Computed values

PET-MAD-S 1.6 (machine-learned potential) run on ferroelectric LiNbO3 (11-20) surface (R3c), 10.3 Å film finished: surface energy per unit area = 1.2 J m⁻²
DFT (PBE) run on TaP (1 1 0) surface (I4_1md), 3.5 Å film (remark: doubtful: it includes the strain energy of another functional's geometry) finished: surface energy per unit area = 2.2 J m⁻²
PET-OMat-S (machine-learned potential) run on YNbN2S (11-20) surface (P-6m2), 7.3 Å film finished: surface energy per unit area = 0.7 J m⁻²
PET-OMat-S (machine-learned potential) run on tetragonal AgInS2 (1 1 0) surface, 4.2 Å film finished: surface energy per unit area = 0.3 J m⁻²